DFT results

crystal	symmetry	case	theory	remark	result
4H-SiC	P6_3mc	vanadium incorporated on the Si sublattice paired with a C vacancy, 4H polytype, charge +1, spin 1, on the hexagonal site of C and the hexagonal site of Si, about C3v symmetry, nucleus: V with 3 C at 2.01 to 2.02 Å, part of the defect and with the most spin	hybrid DFT (HSE06)	not checked against measurements	C_Q(⁵¹V) -2.51 MHz; nuclear quadrupole coupling asymmetry η 0.00
zinc-blende GaAs	F-43m	vanadium (V, which isn't a vacancy) on Ga's site, charge -1, spin 3/2, about C3v symmetry, nucleus: V with 4 As at 2.50 to 2.51 Å, part of the defect and with the most spin	PBEsol on HSE06 geometries	not checked against measurements	C_Q(⁵¹V) 4.85 MHz